Calculated properties

DD-PBE0 on r²SCAN+rVV10 geometries gives 2 Sc_Mg + 2 N_O in 16-formula-unit rock-salt MgO (lowest arrangement found, stress-free, space group Fmmm) (remark: not checked against measurements) a theoretical bandgap energy of 6.47 eV.